First-principles data

| crystal | symmetry | system | theory | result |
|---|---|---|---|---|
| orthorhombic Ag₃CuCo₂Sn₂ intermetallic | Amm2, no. 38 | - | DFT (LDA) | density of electronic states g(E) within roughly 0.2 eV on either side of the Fermi level 0.853 states/eV per atom; spin polarization near the Fermi level -48.87 %; largest single-site spin moment (m_max) 0.978 Bohr magnetons |
| orthorhombic tungsten titanium oxide (WTiO₄) | Cmmm, no. 65 | - | revPBE | density of electronic states g(E) within roughly 0.2 eV on either side of the Fermi level 0.646 states/eV per atom |
| rhombohedral magnesium silicon diphosphide | R-3m, no. 166 | - | DFT-PBEsol | density of electronic states g(E) within roughly 0.2 eV on either side of the Fermi level 0.371 states/eV per atom; ⟨vF⟩ 5.819 10⁵ m/s |
| rock-salt hafnium(III) nitride | Fm-3m, no. 225 | at 2 GPa | DFT-PBE | density of electronic states g(E) within roughly 0.2 eV on either side of the Fermi level 0.303 states/eV per atom; ⟨vF⟩ 10.99 10⁵ m/s |